With EAM (force field), we obtain for Mo<sub>2</sub>W (space group #164) (+3.6% (0001) biaxial strain, out-of-plane dimension fixed) a lowest optical phonon at the zone centre (negative if imaginary) of 144.4 cm⁻¹.
Calculations on TiZr<sub>2</sub>HfSe<sub>8</sub> (space group #121) with r²SCAN yield a lowest optical phonon at the zone centre (negative if imaginary) of -30.74 cm⁻¹.
Calculations on ordered Hf<sub>0.25</sub>Zr<sub>0.75</sub>Se<sub>2</sub> (space group #164) with GFN1-xTB (tight binding) (remark: doubtful: it relaxed to a cell whose proportions differ from the given one's by over 8%) yield a lowest optical phonon at the zone centre (negative if imaginary) of 39.14 cm⁻¹.
Calculations on Ag<sub>3</sub>Co<sub>2</sub> (space group #166) with MACE-MPA-0 (machine-learned potential) yield a lowest optical phonon at the zone centre (negative if imaginary) of 43.32 cm⁻¹.
With PET-OMat-S (machine-learned potential), we obtain for an ultrathin sheet of HfSeTe (ε<sub>biax</sub> = +2.4% in plane) a lowest optical phonon at the zone centre (negative if imaginary) of 38.16 cm⁻¹.
With DFT-LDA, we obtain for wurtzite Si<sub>0.5</sub>Ge<sub>0.5</sub> (-2.25% uniaxial strain parallel to [1-100]) a lowest optical phonon at the zone centre (negative if imaginary) of 71.00 cm⁻¹.
Calculations on wurtzite GaAs (space group P63mc) (+1.2% uniaxial strain along [0001]) with Tersoff (force field) yield a lowest optical phonon at the zone centre (negative if imaginary) of 93.18 cm⁻¹.
With Stillinger-Weber (force field), we obtain for Zn<sub>3</sub>CdSe<sub>2</sub>Te<sub>2</sub> (space group #115) a lowest optical phonon at the zone centre (negative if imaginary) of 56.83 cm⁻¹.
With PET-OMat-S (machine-learned potential), we obtain for GaAl4BN6 (space group P3m1) a lowest optical phonon at the zone centre (negative if imaginary) of 100.6 cm⁻¹.
With PET-MAD-S 1.6 (machine-learned potential), we obtain for BeCuAs (space group #194) a lowest optical phonon at the zone centre (negative if imaginary) of -150.3 cm⁻¹.
With GFN1-xTB (tight binding), we obtain for SnSi7 (space group P-43m) (-1% biaxial strain in the (001) plane) a lowest optical phonon at the zone centre (negative if imaginary) of 68.59 cm⁻¹.
With GGA-PBE, we obtain for AgScO2 (space group P3m1) a lowest optical phonon at the zone centre (negative if imaginary) of 45.85 cm⁻¹.
With GGA-PBE, we obtain for AuCu<sub>2</sub>Zr (space group #225) a lowest optical phonon at the zone centre (negative if imaginary) of 122.6 cm⁻¹.
Calculations on Ga2AlAs2Sb (space group P3m1) (+1.5% uniaxial strain along [11-20]) with PET-OMat-S (machine-learned potential) yield a lowest optical phonon at the zone centre (negative if imaginary) of 45.93 cm⁻¹.
With PET-OMat-S (machine-learned potential), we obtain for ordered In<sub>0.5</sub>Ga<sub>0.5</sub>P (space group #156) a lowest optical phonon at the zone centre (negative if imaginary) of 60.06 cm⁻¹.
Calculations on RuRhAgAl (space group F-43m) with GGA-PBE yield a lowest optical phonon at the zone centre (negative if imaginary) of 144.3 cm⁻¹.
Calculations on Pb<sub>7</sub>Pt<sub>4</sub>Sb (space group #146) with PET-MAD-S 1.6 (machine-learned potential) yield a lowest optical phonon at the zone centre (negative if imaginary) of 15.85 cm⁻¹.
With GGA-PBEsol, we obtain for elpasolite caesium lithium yttrium chloride (space group #225) a lowest optical phonon at the zone centre (negative if imaginary) of 42.66 cm⁻¹, a mean electronic relative permittivity of 3.068, a long-wavelength refractive index (mean over directions) of 1.752 and a birefringence (extraordinary less ordinary index) of 0.000. Measurements on it find a refractive index of 1.81 (at 305 nm).
Calculations on Mg<sub>4</sub>EuSrSb<sub>4</sub> (space group #10) with PET-OMat-S (machine-learned potential) yield a lowest optical phonon at the zone centre (negative if imaginary) of 62.78 cm⁻¹.
Calculations on wurtzite gallium mononitride (space group #186) (biaxial ε<sub>∥</sub> = +3.6%, (0001) plane) with Stillinger-Weber (force field) yield a lowest optical phonon at the zone centre (negative if imaginary) of 168.5 cm⁻¹.
With SevenNet-l3i5 (machine-learned potential), we obtain for AgRbSe (space group #216) a lowest optical phonon at the zone centre (negative if imaginary) of -45.38 cm⁻¹.
With MACE-MPA-0 (machine-learned potential), we obtain for SnNiCuAg (space group #160) a lowest optical phonon at the zone centre (negative if imaginary) of 33.32 cm⁻¹.
With DFT-LDA, we obtain for GaAlSb2 (space group R3m) (-2.25% uniaxial strain along [0001]) a lowest optical phonon at the zone centre (negative if imaginary) of 43.63 cm⁻¹.
With GGA-PBEsol, we obtain for NiMo (space group #123) (biaxial ε<sub>∥</sub> = -0.8%, (001) plane) a lowest optical phonon at the zone centre (negative if imaginary) of 184.9 cm⁻¹.